First-principles data

PBE predicts that C2 Hf1 Ta1 (P4/mmm) (remark: doubtful) has an excess enthalpy over a mechanical mixture of Fm-3m TaC and Fm-3m HfC of -21.82 meV/atom.